First-principles data

tetragonal MnNi4Pt3 (space group P4/mmm); PET-OMat-S (machine-learned potential) (remark: not the ground state); softest optical mode frequency at q = 0 (negative if unstable) 55.22 cm-1